Simulation summary

At the GGA-PBEsol level, the La-Fe-Al compound LaFeAl4 (Pmma) shows a volume per atom of 17.9 A^3/atom.

According to GGA-PBEsol, P4SY5 (I4/m) has a C33 of 232.2 GPa, a C44 of 47.97 GPa, a νH of 0.221, a longitudinal acoustic velocity (polycrystalline average) of 6.279 km/s, a S-wave velocity of the polycrystalline material of 3.760 km/s and a θD from elastic constants of 444.1 K.

According to LDA, a freestanding sheet of HSe2V has an electron affinity (EA) of 4.63 eV.

At the GGA-PBEsol level, UAuCu4 (F-43m) (remark: not the ground state) shows a density of states within about 0.4 eV of the Fermi energy of 1.435 states/eV per atom, a spin polarisation in the vicinity of the Fermi level of 70.08 % and a largest on-site spin moment of 1.316 μB.

According to rVV10, a neutral vacancy on the sulfur sublattice (v_S) (site 6 of 8) in vanadium tungsten molybdenum sulfide (V2WMoS8) (P3m1) (36-atom simulation cell, with respect to the elemental phases) has an E_f of 3.20 eV.

At the LDA (VWN) level, AgCu6 (Immm) shows a density of states within about 0.2 eV of the Fermi energy of 0.279 states/eV per atom.

According to r²SCAN, a neutral vacancy on the oxygen sublattice (V_O) (next to 1 Bi, 1 In and 1 Ru) in ruthenium indium bismuth oxide (RuIn2BiO8) (Cmmm) (24-atom simulation cell) has a density of states within about 0.4 eV of the Fermi energy of 0.181 states/eV per atom and a spin polarisation in the vicinity of the Fermi level of 37.36 %.

At the GGA-PBEsol level, the V-Bi compound V2Bi (I4/mmm) shows a density of states within about 0.4 eV of the Fermi energy of 0.803 states/eV per atom.